Crystal; Symmetry; Case; Method; Result
strontium disulfide; I4/mcm; -; r2SCAN; "lowest optical phonon at the zone centre (negative if imaginary) 87.30 cm⁻¹; mean lattice thermal conductivity at 300 K 4.889 W/(m K); lattice thermal conductivity across the c axis at 300 K 5.052 W/(m K); lattice thermal conductivity along the c axis at 300 K 4.563 W/(m K); mean lattice thermal conductivity at 300 K with a single isotope of each element 4.921 W/(m K)"
iron digermanide; I4/mcm; -2.4% uniaxial strain along [001], other dimensions held; PBEsol; lowest optical phonon at the zone centre (negative if imaginary) 154.4 cm⁻¹
GdPdSb; F-43m; -; HSE06; lowest optical phonon at the zone centre (negative if imaginary) 139.2 cm⁻¹
BeCdHgZnS4; Pm; -; PBEsol; lowest optical phonon at the zone centre (negative if imaginary) 35.17 cm⁻¹
NiCu3In2; P-3m1; +2.4% biaxial strain in the (10-10) plane; MACE-MPA-0 (machine-learned potential); lowest optical phonon at the zone centre (negative if imaginary) 67.74 cm⁻¹
Nb3Au2; I4/mmm; -; PET-OMat-S (machine-learned potential); lowest optical phonon at the zone centre (negative if imaginary) 82.29 cm⁻¹
Mg2ZnN2; I4/mmm; at 12 GPa; PBEsol; lowest optical phonon at the zone centre (negative if imaginary) 157.3 cm⁻¹
CsIrSe2; P63/mmc; on the lattice of CsIrS2; PBEsol; "lowest optical phonon at the zone centre (negative if imaginary) 45.42 cm⁻¹; mean electronic relative permittivity 11.34; long-wavelength refractive index (mean over directions) 3.367"
Fe7Co; R-3m; -; r2SCAN; lowest optical phonon at the zone centre (negative if imaginary) 162.4 cm⁻¹
LiTaIrAl; F-43m; -; PBEsol+D3(BJ)-ATM; "lowest optical phonon at the zone centre (negative if imaginary) 181.2 cm⁻¹; birefringence (extraordinary less ordinary index) 0.000"
ordered In0.8Al0.2Sb; I-4; -; PET-OMat-S (machine-learned potential); "lowest optical phonon at the zone centre (negative if imaginary) 45.99 cm⁻¹; mean lattice thermal conductivity at 300 K 8.217 W/(m K); lattice thermal conductivity across the c axis at 300 K 8.483 W/(m K); lattice thermal conductivity along the c axis at 300 K 7.684 W/(m K); mean lattice thermal conductivity at 300 K with a single isotope of each element 8.246 W/(m K)"
CdSb2; I4122; +1.5% biaxial strain in the (110) plane, other dimensions held; MACE-MPA-0 (machine-learned potential); lowest optical phonon at the zone centre (negative if imaginary) 28.63 cm⁻¹